DFT results

| Crystal | Case | Method | Remark | E_rxn to fully separated products [eV] | E_rxn, adsorbed final state, no desorption [eV] | E_des (product) [eV] |
|---|---|---|---|---|---|---|
| otherwise adsorbate-free GaSb(110) surface | reaction C2H5* + H* → C2H6(g) (recombinative desorption) at two top atoms that face each other across a trough (Ga-C2H5 and Sb-H), 1.58 nm² surface cell | RPBE//r2SCAN+rVV10 | not checked against measurements | -1.27 | -1.10 | -0.17 |